{"formula": "Al2.533Sb1.467C3", "sg": "#166", "case": "chemically disordered alloy", "xc": "r²SCAN", "remark": "The cell didn't keep the structure that is given, since its atoms moved up to 1.2 Å from their sites, so its values are those of a distorted form", "formation energy [eV per atom]": 0.4}
{"formula": "CoNi3", "sg": "#47", "case": "(010) surface, terminated by CoNi over 2 Ni and, on the other side, terminated by 2 Ni over CoNi", "xc": "r²SCAN", "mean surface energy [J/m²]": 2.58, "mean tensile surface stress averaged over directions [N/m]": 1.7}
{"formula": "Ca3Al2As4", "sg": "#15", "case": "point defect V_{As}, site 8f at 0.15 0.09 0.94", "xc": "HSE", "remark": "further charges may be stable", "transition level above valence band (+1/0) [eV]": 1.08, "transition level below conduction band (+1/0) [eV]": 0.65, "transition level above valence band (0/-1) [eV]": 1.26, "transition level below conduction band (0/-1) [eV]": 0.47, "transition level above valence band (-1/-3) [eV]": 1.68, "transition level below conduction band (-1/-3) [eV]": 0.05}
{"formula": "Al6Ge5", "sg": "R-3c", "case": "N on Ge's site, site 12c at 0 0 0.14", "xc": "r2SCAN with HSE06 band edges", "remark": "further charges may be stable", "zero phonon line (hole capture at charge 0) [eV]": 0.44, "relaxation energy (hole capture at charge 0) [eV]": 0.07, "emission peak if radiative (hole capture at charge 0) [eV]": 0.38, "emission width at 300 K (hole capture at charge 0) [eV]": 0.14}